First-principles data

SiHCl3 adsorbed on Si-terminated IrSi(011) (b < a < c) precovered with 19.1 Ir nm⁻², 1.57 nm² surface supercell by RPBE//rev-vdW-DF2 (remark: the same calculation in rev-vdW-DF2 missed its lab check on clean surfaces; the surface itself rearranges; it may split as it lands) → adsorption energy E_ads (negative = bound) 0.19 eV
AlH3(N(CH3)3) adsorbed on Al-terminated RuAl(100) precovered with 7.4 CO per nm², 1.07 nm² cell by RPBE//rev-vdW-DF2 (remark: the same calculation in rev-vdW-DF2 missed its lab check on clean surfaces) → adsorption energy E_ads (negative = bound) -0.93 eV, change in adsorption energy relative to the clean surface (positive = weaker binding) 0.35 eV
adsorbed HN(CH3)2 on the Al/Cu-terminated (001) facet of the η2 phase of CuAl (lattice parameters a > c > b) by rev-vdW-DF2 (remark: this method missed its lab check) → adsorption energy E_ads (negative = bound) -1.40 eV, energy of formation from CH4(g), NH3(g) and H2(g) 0.49 eV
HCOOH adsorbed on Rh(211) precovered with 9.4 CO per nm², 1.07 nm² cell by optB88-vdW//rev-vdW-DF2 (remark: the same calculation in rev-vdW-DF2 missed its lab check on clean surfaces) → adsorption energy E_ads (negative = bound) -0.78 eV, change in adsorption energy relative to the clean surface (positive = weaker binding) 0.24 eV
W(NtBu)2(NMe2)2 adsorbed on bare β-Si3N4(0001), undissociated, 0.67 molecules/nm² by RPBE-D3//r2SCAN+rVV10 (remark: not checked against measurements; partly dissociated, with a bond stretched by over 18%; the surface is metastable, as it has a lower form) → adsorption energy (negative if bound) -4.68 eV
SiMeCl3 adsorbed on bare monoclinic ZrO2(-111), undissociated, 0.75 molecules/nm² by rev-vdW-DF2//r2SCAN+rVV10 (remark: not checked against measurements; at best metastable, as a reacted form is lower in r2SCAN+rVV10) → adsorption energy (negative if bound) -1.18 eV
Al(C2H5)3 adsorbate on the Al3Sc(111) slab with mixed Al–Sc termination and a pre-existing adlayer of 5.2 C2H5 units per nm², 1.16 nm² surface supercell by optB88-vdW//rev-vdW-DF2 (remark: the same calculation in rev-vdW-DF2 missed its lab check on clean surfaces) → adsorption energy E_ads (negative = bound) -0.91 eV
HfCp(NMe2)3 adsorbed on Si0.5Ge0.5(100), with OH on each dimer's Si and H on its Ge, on alternate sides of the row, undissociated, 0.82 molecules/nm² by HSE06-D3//r2SCAN+rVV10 (remark: not checked against measurements; one random arrangement of the alloy) → adsorption energy (negative if bound) -1.11 eV